First-principles data

La2HfRh4Ge3 (P-4m2), neutral Vac_{Rh} center (site 1 of 3), simulation box of 30 atoms by r²SCAN → average outward relaxation of the first-neighbor shell around the defect -0.093 Å, maximum displacement of a host atom from its unrelaxed position 0.119 Å
MnNi2Ga3 (P4/mmm) by PET-OMat-S (machine-learned potential) → G_VRH 49.49 GPa, E_Hill 132.6 GPa, C11 192.1 GPa, C12 94.79 GPa, C13 126.6 GPa, C33 158.1 GPa
Sc3GeS2, (001) film, about 11 Å thick ({110} on the underlying cubic axes), with Al for the outermost Sc by HSE → calculated energy band gap 0.00 eV
YZr5Zn6 (Immm) by PET-MAD-S 1.6 (machine-learned potential) → G_VRH 17.08 GPa, E_Hill 48.30 GPa, Poisson's ratio (Hill) 0.414, polycrystalline longitudinal sound velocity 4.132 km s⁻¹, polycrystalline shear wave velocity 1.581 km s⁻¹, ΘD (elastic) 200.1 K
BaBi2O4 (C2/m), atomically thin sheet, 2-layer-thick film by HSE06+D3(BJ) → conduction band minimum below the vacuum level 1.49 eV
LaAlTa2O8 (Cm), F substituting for O (site 4 of 8), 3.12% F by r²SCAN → cell length a 15.04 Å, lattice parameter b 3.873 Å, lattice constant c 5.658 Å, average nearest-neighbor distance at the doped site 1.958 Å, per-atom volume change ΔV/V0 0.152 %
Mg2RuGa (P63/mmc), Co_{Ru} center, site fraction 1/8 by HSE → substitution energy 1.33 eV
RbCrSe2 (R3m), neutral Vac_{Se} center (site 2 of 2), supercell size: 28 atoms, reference: pure elements by PET-OMat-S (machine-learned potential) → ΔEf 2.67 eV
Pd12CuSn3 (P4/mmm), neutral Pd vacancy (site 3 of 5), 32-atom cell by HSE → DOS within ~0.4 eV of EF 0.447 states/eV per atom
Zr2Ru12Si7 (P-6) by r2SCAN+SOC → DOS within ~0.4 eV of EF 0.765 states/eV per atom
NbRu5Al4(110) surface (P4/mmm), 8.6 Å thin film by GGA-PBEsol → surface energy per unit area 2.51 J m-2
cubic SrTiO3 (Pm-3m) by HSE03 → calculated widest band gap in the vicinity of the Fermi level 3.076 eV, calculated HOMO-LUMO energy gap ΔEHL 3.076 eV; vs experiment: band gap = 3.2 eV (cubic perovskite)
ilmenite ZnSnO3(10-11) surface, 13.1 Å thin film by HSE → ⟨dNN⟩ 1.995 Å, slab thickness d between the centres of the outermost atoms 12.98 Å, separation of the closest pair of atoms 1.893 Å
MgZnSiO4 (Cm) by HSE03 → calculated energy band gap 3.91 eV
ZrSn3O8 (Immm) by MACE-MPA-0 (machine-learned potential) → formation energy from the elements -2.21 eV atom⁻¹
Rb13Ba2Au5Br10 (I4), far pair by GGA-PBEsol → calculated widest band gap in the vicinity of the Fermi level 2.629 eV, calculated HOMO-LUMO energy gap ΔEHL 0.000 eV
SrCaPb (Pnma), Na_{Ca} center, doped with 25% sodium by AM05 → calculated widest band gap in the vicinity of the Fermi level 0.222 eV, calculated HOMO-LUMO energy gap ΔEHL 0.000 eV
Hf2ZrTiO8 (P-42m), neutral F interstitial, 24-atom cell by HSE (remark: doubtful) → total magnetic moment per cell 0.250 μ_B, max. atomic spin moment ms 0.029 μ_B
ZnAl2O4 spinel (Fd-3m), Sc substituting for Zn, 1 in 8 by AM05 (remark: doubtful: it includes the strain energy of another functional's geometry) → substitution energy -1.20 eV
Y2PtTe, thin (11-20)-oriented layer, thickness ≈ 12 Å, indices referred to the ordered cell, Ir substituted for the outermost Pt by GGA-PBEsol → work function φ 3.61 eV
La2PtN2 (Fmmm) by vdW-DF3-opt2 → DOS within ~0.4 eV of EF 0.192 states/eV per atom
ZrNiSi2 (Cmcm), Al_{Ni} center, site fraction 1/8 by BLYP (remark: doubtful: it includes the strain energy of another functional's geometry) → substitution energy 2.86 eV
Sn6SiO8 (I-4m2), Li_{Sn} center, site fraction 1/12 by r²SCAN → cell length a 7.198 Å, lattice constant c 10.29 Å, mean distance between the dopant and its 2 nearest neighbours 1.869 Å, per-atom volume change ΔV/V0 -4.103 %
YSi2 (P6/mmm), Sn_{Si} center, site fraction 1/16 by HSE → DOS within ~0.4 eV of EF 0.441 states/eV per atom
Sn2Ge3SeTe4 (R3m) by r²SCAN → conduction-band effective mass 0.25 mₑ
Sc3RhZn8 (Cm), neutral Vac_{Sc} center (next to 1 Rh, 3 Sc and 12 Zn), simulation box of 36 atoms by r²SCAN → DOS within ~0.4 eV of EF 0.454 states/eV per atom
SrMgGaGe2 (I-4m2) by GGA-PBEsol (remark: without LO-TO splitting) → maximum zone-center phonon frequency (no LO-TO splitting) 256 cm^-1
defect stannite ZnGa2Se4, Si_{Ga} center, site fraction 1/10 by HSE (remark: doubtful: it includes the strain energy of another functional's geometry) → substitution energy 2.23 eV
Sc4IrCu2Al(10-10) surface (R-3m), 5.3 Å thin film by r²SCAN → DOS within ~0.2 eV of EF 0.820 states/eV per atom
CaAgCuSi2(100) surface (I-4m2), 4.1 Å thin film by r²SCAN → work function φ 3.52 eV
CaAuAs(11-20) surface (P-6m2), 15.2 Å thin film by r2SCAN+rVV10+SOC → DOS within ~0.2 eV of EF 0.244 states/eV per atom
Na4BaAs2 (R-3m), neutral Ba_{Na} center (11-fold site), simulation box of 28 atoms by GGA-PBEsol (remark: doubtful) → total magnetic moment per cell 0.173 μ_B, max. atomic spin moment ms 0.008 μ_B